When a Pd4Ti(110) slab in #87 (t_film = 4.4 Å) is calculated with r²SCAN, the DOS near E_F (about ±0.2 eV) is 0.961 states/eV per atom.
We ran HSE06 on a Pt2TiMgSr(100) slab in #119 (t_film = 6.4 Å) and found that its DOS near E_F (about ±0.2 eV) is 0.383 states/eV per atom.
When a MoTiC2(10-10) slab in #166 (t_film = 3.5 Å) is calculated with GGA-PBEsol, the DOS near E_F (about ±0.2 eV) is 0.606 states/eV per atom.
We ran r²SCAN+SOC on an Al2La8Ge(001) slab in #12 (t_film = 13.4 Å) and found that its DOS near E_F (about ±0.2 eV) is 0.945 states/eV per atom.